Computed values

O12 Re3 Ru1 (P321) was studied in r²SCAN, where its cell volume per atom equals 22.5 Å3/atom.